DFT results

Crystal; System; Method; Hydrogen–arsenic separation for the 2nd through 5th closest neighboring arsenic atoms [Å]; H–As stretching force constant for the 2nd to 5th nearest As atoms [eV/Å²]; d(H–As) for the 6th nearest As atom [Å]; Spring constant along the line from hydrogen to the 6th closest arsenic atom [eV/Å²]
zincblende AlAs; interstitial H (H_{i}), charge -1; PBEsol; 2.91; 0.9; 3.08; 0.4